r²SCAN run on V₅C₂ [C2/c] finished: states at the Fermi level per eV per atom of its element (V 3d) = 0.50, states at the Fermi level per eV per atom of its element (C 2p) = 0.047
r²SCAN run on VCrB [Cmcm] finished: states at the Fermi level per eV per atom of its element (V 3d) = 0.32, states at the Fermi level per eV per atom of its element (Cr 3d) = 0.13, states at the Fermi level per eV per atom of its element (B 2p) = 0.022
r2SCAN+rVV10 run on Y₄PI₅ [C2/m] finished: states at the Fermi level per eV per atom of its element (Y 4d) = 0.60, states at the Fermi level per eV per atom of its element (P 3p) = 0.025, states at the Fermi level per eV per atom of its element (I 5p) = 0.041
r²SCAN run on AgZn₅ [Amm2] finished: states at the Fermi level per eV per atom of its element (Ag 4d) = 0.027, states at the Fermi level per eV per atom of its element (Zn 3d) = 0.005
r²SCAN run on Ce3Tl5 [Cmcm] finished: states at the Fermi level per eV per atom of its element (Ce 5d) = 0.82, states at the Fermi level per eV per atom of its element (Ce 4f) = 0.38, states at the Fermi level per eV per atom of its element (Tl 6s) = 0.028, states at the Fermi level per eV per atom of its element (Tl 6p) = 0.33
r²SCAN run on Ho₄NiGa₁₂ [Im3̄m] finished: states at the Fermi level per eV per atom of its element (Ho 5d) = 0.19, states at the Fermi level per eV per atom of its element (Ni 3d) = 0.17, states at the Fermi level per eV per atom of its element (Ga 4s) = 0.050, states at the Fermi level per eV per atom of its element (Ga 4p) = 0.099
r²SCAN run on MnCo₅Zn₂ [I4/mmm] finished: states at the Fermi level per eV per atom of its element (Mn 3d) = 0.32, states at the Fermi level per eV per atom of its element (Co 3d) = 0.48, states at the Fermi level per eV per atom of its element (Zn 3d) = 0.021
r2SCAN+rVV10 run on Tm₂YbSe₄ [Pnma] finished: states at the Fermi level per eV per atom of its element (Tm 5d) = 0.009, states at the Fermi level per eV per atom of its element (Yb 5d) = 0.007, states at the Fermi level per eV per atom of its element (Yb 4f) = 2.37, states at the Fermi level per eV per atom of its element (Se 4p) = 0.004